Computed values

We ran r²SCAN+rVV10 on the 197Au Mössbauer effect in CoAuTe4 (C2/m, monoclinic) and found that its ΔE_Q(Au) is -2.33 mm/s, its principal EFG component V_zz at the Au site is -21.9 ×10²¹ V/m² and its asymmetry parameter η of the Au EFG tensor is 0.12. We ran r²SCAN+SOC on V3Cr2Al2 (R-3m, rhombohedral) and found that its Cr orbital moment for magnetization along the c axis is -0.009 Bohr magnetons and its orbital magnetic moment of chromium with spins along the a axis is -0.007 Bohr magnetons.